First-principles data

At the HSE06 + spin-orbit coupling level, hole transport in GaTaO4 (C2/m, No. 12) (remark: The holes are so heavy that they may hop rather than move in bands, which the calculation assumes) shows a thermopower S with 1e+18 carriers/cm³ at 600 K of 856 μV/K, a thermopower S with 1e+19 carriers/cm³ at 600 K of 658 μV/K, a thermopower S with 1e+20 carriers/cm³ at 600 K of 459 μV/K and a thermopower S with 1e+21 carriers/cm³ at 600 K of 260 μV/K.
At the HSE06 + spin-orbit coupling level, hole transport in ordered In0.25Ga0.75N (P-43m, No. 215) shows a thermopower S with 1e+18 carriers/cm³ at 600 K of 739 μV/K, a thermopower S with 1e+19 carriers/cm³ at 600 K of 541 μV/K, a thermopower S with 1e+20 carriers/cm³ at 600 K of 344 μV/K and a thermopower S with 1e+21 carriers/cm³ at 600 K of 158 μV/K.
According to r2SCAN + spin-orbit coupling, holes in Na2MgSi5O12 (P2/c) (remark: The holes are so heavy that they may hop rather than move in bands, which the calculation assumes) has a thermopower S with 1e+18 carriers/cm³ at 600 K of 831 μV/K, a thermopower S with 1e+19 carriers/cm³ at 600 K of 633 μV/K, a thermopower S with 1e+20 carriers/cm³ at 600 K of 435 μV/K and a thermopower S with 1e+21 carriers/cm³ at 600 K of 238 μV/K.
At the r2SCAN + spin-orbit coupling level, free carriers (electrons) in BeZnSi2As4 (I-4, No. 82) shows a thermopower S with 1e+18 carriers/cm³ at 600 K of -598 μV/K, a thermopower S with 1e+19 carriers/cm³ at 600 K of -401 μV/K, a thermopower S with 1e+20 carriers/cm³ at 600 K of -213 μV/K and a thermopower S with 1e+21 carriers/cm³ at 600 K of -79 μV/K.